* tetrataenite (FeNi): SevenNet-l3i5 (machine-learned potential) energy relative to the P42/mmc structure -15.90 meV/atom
* PtS (platinum monosulfide) [P63mc]: M06-SX (remark: doubtful: it includes the strain energy of another functional's geometry) energy relative to the P42/mmc structure 771.7 meV/atom